DFT results

marcasite-type FeP2 [Pnnm, No. 58] by r2SCAN => theoretical density 5.18 g/cc, energy above the lowest-energy combination of other phases -37 meV atom⁻¹, atomization energy per atom 4.25 eV atom⁻¹; vs experiment: density 5.07 g/cm³ (X-ray)
KScO2 [R-3m, No. 166] by r2SCAN => magnetic moment 0.00 Bohr magnetons per atom
SrZnIn3 [I4mm, No. 107] by r2SCAN => atomic volume 25.9 A^3/atom
cubic K2LiAlF6 by r2SCAN => ε∞ 2.03, lowest optical phonon frequency at Γ 125 cm⁻¹, highest phonon frequency at Γ with the non-analytical term correction 653 cm⁻¹